Calculated properties

An ordered alloy with platinum at a site fraction x = 1/16 on the copper sublattice of Cu (Fm-3m, No. 225) (charge-neutral Cu15Pt supercell (Im-3m) under uniaxial tensile stress along [110]) was studied in DFT-r2SCAN, where its interatomic distance for the most elongated Cu–Cu neighbor pair under 0% tensile strain equals 2.513 angstrom, its interatomic distance for the most elongated Cu–Cu neighbor pair under 1% tensile strain equals 2.545 angstrom, its interatomic distance for the most elongated Cu–Cu neighbor pair under 2.5% tensile strain equals 2.593 angstrom, its interatomic distance for the most elongated Cu–Cu neighbor pair under 5% tensile strain equals 2.674 angstrom, its interatomic distance for the most elongated Cu–Cu neighbor pair under 6.2% tensile strain equals 2.716 angstrom and its interatomic distance for the most elongated Cu–Cu neighbor pair under 7.5% tensile strain equals 2.758 angstrom.